Crystal; Space group; System; Method; Remark; Result
CdHg2Zn2Se5; I-4m2, #119; -; DFT-LDA; -; minimum optical phonon frequency ω_min at the Γ point (imaginary modes negative) 23.66 1/cm
Li4NI; R-3m, #166; -; r2SCAN meta-GGA; -; electron band mass 0.39 m0
Mg3Cd3Se2Te4; P3m1, #156; +1% equibiaxial strain in (0001); r2SCAN meta-GGA; -; "energy relative to the unstrained structure 1.437 meV per atom; avg. in-plane stress (+ = tension) 0.711 GPa"
RbLiMgO2; C2/m, #12; -; HSE06 hybrid DFT; -; calculated electronic band gap 4.93 eV
TiW4; I4/m; -; DFT (PBEsol); -; "near-Fermi-level density of states (DOS, window half-width ≈ 0.2 eV) 0.549 states/eV per atom; Hill shear modulus 117.3 GPa; modulus of elasticity (Hill average) 307.8 GPa; elastic modulus C11 428.5 GPa; elastic modulus C12 208.2 GPa; elastic modulus C13 178.4 GPa"
Na2Li2SnO4; C2/m, #12; -; TM; doubtful: the cell isn't fully relaxed; electron band mass 0.37 m0
HfZr2TiN2; Pm, #6; -; HSEsol; -; atomic volume 14.5 Å³/atom
Ge7STe6; R-3m, #166; -; HSE06 hybrid DFT; -; calculated smallest valence-to-conduction band gap at the same k-point 0.443 eV
LaNi2Si2; I4/mmm, #139; -; PBEsol+DMFT; -; "largest local d moment surviving at long times in the paramagnet 0.082 μB; max. d-shell μ_inst 0.998 μB; quasiparticle mass enhancement 1.207"
Ca2Pd3Cu; R-3m; -; DFT (PBEsol); -; E_f -0.61 eV atom⁻¹
ReMoS3Te; P3m1, #156; -; optPBE-vdW; -; minimum optical phonon frequency ω_min at the Γ point (imaginary modes negative) 18.81 1/cm
Zn2PbO4; Cmmm, #65; lattice fixed to that of Zn2SnO4; HSE06 hybrid DFT; -; "mean nearest-neighbor separation 1.943 Å; Pb-site bond length averaged over the 6 nearest neighbours 2.140 Å"